Ra2YSbO6 (Fm-3m); r2SCAN+rVV10; volumetric mass density 8.23 g/cm^3; E_hull (compound itself excluded from the hull) -142 meV/atom; energy of cohesion 5.73 eV/atom
Li₃IBr₂ (Cmc2₁); DFT-r2SCAN; volumetric mass density 3.09 g/cm^3; E_hull (compound itself excluded from the hull) 4 meV/atom; energy of cohesion 3.06 eV/atom
TlCrSnS₄ (Pm); r2SCAN+rVV10; volumetric mass density 4.93 g/cm^3; E_hull (compound itself excluded from the hull) -7 meV/atom; energy of cohesion 3.86 eV/atom
BaSn5 (P6/mmm); DFT-PBEsol; volumetric mass density 6.99 g/cm^3; N(EF) 0.46 per eV per atom